First-principles data

Calculations on a (100) slab of In2Al3Sb5 (I-4m2, No. 119) (slab thickness = 4.5 Å) with HISS yield a CBM depth below vacuum of 3.53 eV.